First-principles data

When CrO$_2$F$_2$ (space group P2$_1$/c) is calculated with r2SCAN+rVV10, the barrier to sliding is 7.12 meV/Å² and the barrier to sliding, at the harder gap if there are two is 7.12 meV/Å².